{"formula": "CsRb2VTe4 (cesium rubidium vanadium telluride)", "sg": "Cmc2_1, no. 36", "xc": "r2SCAN+rVV10", "r2SCAN Boltzmann-transport lattice thermal conductivity κl along the best-conducting direction at room temperature [W/(m K)]": 0.39}
{"formula": "SrCdO2 (strontium cadmium oxide)", "sg": "Pmmn, no. 59", "xc": "r²SCAN", "bulk modulus K [GPa]": 114}
{"formula": "BiAs3O6", "sg": "P2_13, no. 198", "case": "temperature: 300", "xc": "r²SCAN", "r2SCAN Boltzmann-transport lattice thermal conductivity κl along the best-conducting direction at room temperature [W/(m K)]": 0.38, "κL (avg., isotopically pure, 300 K, r2SCAN-BTE) [W/(m K)]": 0.38, "relative weight of four-phonon processes in the scattering of heat-conducting phonons at room temperature (r2SCAN Boltzmann transport) [%]": 21.9, "MFP below which phonons contribute 50% of κ_lat at room temperature (r²SCAN, BTE) [nm]": 1.9, "κph,a (300 K, r2SCAN BTE) [W/(m K)]": 0.38, "κ_lat,b (300 K, BTE, r2SCAN) [W/(m K)]": 0.38}
{"formula": "intermetallic Sc2ReAl", "sg": "Fm-3m, no. 225", "xc": "r²SCAN", "shear modulus μ [GPa]": 55, "Young's modulus E [GPa]": 144}
{"formula": "Nb5C4N", "sg": "C2/m, no. 12", "xc": "isotropic Eliashberg theory in PBEsol", "isotropic Eliashberg Tc [K]": 15.4}
{"formula": "Ge5Si11", "sg": "P1", "xc": "HSE06", "calculated band gap [eV]": 1.08}
{"formula": "cubic Laves phase YCo2", "case": "spin polarization neglected", "xc": "r²SCAN", "bulk modulus K [GPa]": 145}
{"formula": "Rb2SnTe4", "sg": "C2/m", "xc": "r²SCAN", "electronic contribution to the dielectric constant from r2SCAN": 6.48}